DFT results

formula	space group	case	theory	D(E) averaged from about 0.4 eV below to about 0.4 eV above EF [states/eV per atom]
MgTa4Rh5	P4/mmm, No. 123	neutral V_{Ta} (site 2 of 2), periodic cell with 40 atoms	GGA-PBEsol	0.739
tetragonal CsO2	-	Rb_{Cs}, 1/8 substitution	GGA-PBEsol	1.426